Calculated properties

Ga6AlN7 (space group Cm, no. 8), neutral vacant N site (site 1 of 7), 28-atom cell, from the pure elements | DFT-PBEsol | formation energy E_f 3.7 eV
Co2Pt2Ni5 (space group C2/m), (100) surface, 10.2 Å film | DFT-HSE06 | density of electronic states g(E) within roughly 0.2 eV on either side of the Fermi level 0.238 states/eV per atom | spin polarisation near the Fermi level -19.01 % | highest spin moment of any atom 2.338 Bohr magnetons
Mo2Se3Te (space group P2/m, no. 10), 2D slab, 3 layers | HSE12s (remark: doubtful) | ionization potential (IP) 5.6 eV
zinc indium sulfide, Hg atom occupying an In lattice site (4-fold site) in a sheet, 1 in 8 | r²SCAN+rVV10 (remark: doubtful) | workfunction 5.9 eV
Sc8Sn3Bi (space group I4mm, no. 107) | DFT-r2SCAN | crystal density 5.324 g cm⁻³ | mean distance to the closest neighbouring atom 3.000 Å | lattice parameter a 6.052 Å | c lattice constant 15.75 Å | average distance d_avg from Sn to the 9 nearest atoms 3.054 Å | average distance d_avg from Bi to the 9 nearest atoms 3.082 Å
RuZn3 (space group I4/mmm, no. 139), (100) facet, 3.7 Å film | DFT (LDA) | density of electronic states g(E) within roughly 0.2 eV on either side of the Fermi level 0.660 states/eV per atom
MnCu3Al4 (space group P4/mmm, no. 123), neutral vacant Mn site, 32-atom cell | r²SCAN+rVV10 | density of electronic states g(E) within roughly 0.4 eV on either side of the Fermi level 0.285 states/eV per atom | spin polarisation near the Fermi level -12.97 % | total spin magnetic moment of the cell 8.421 Bohr magnetons | highest spin moment of any atom 3.043 Bohr magnetons
ZnVO3 (space group Cmcm, no. 63), (010) facet, 20.3 Å film | r²SCAN+rVV10 | net magnetization 0.2 Bohr magnetons per atom